Simulation summary

A sheet of AlCl3 in C2/m (4 layers) was studied in PET-MAD-S 1.6+D3(BJ) (machine-learned potential), where its energy of cleavage equals 0.22 J/m2.